According to r2SCAN+rVV10, Co2B in I4/mcm has an E_f of -0.20 eV atom⁻¹. Measurements on VB2 (P6/mmm) find a formation enthalpy of -48.7 kcal/mol (298 K). At the r2SCAN meta-GGA level, VB2 in I41/amd shows an E_f of -0.76 eV atom⁻¹. At the r2SCAN+rVV10 level, pseudocubic cadmium indium selenide shows a largest principal effective mass of holes of 1.24 m_e, a vertical energy spacing from the valence band edge to the next band below of 0.31 eV, a smallest vertical gap to the next band up among states near the conduction band edge of 1.34 eV, a minimum splitting between the top two valence bands near the VBM of 0.00 eV, a mean effective mass m* of the heavier charge carrier of 0.93 m_e and a contrast between the preferred directions of electrons and holes of 1.6. At the r2SCAN+rVV10 level, lead dibromide in Pnnm shows a me* of 0.45 m_e.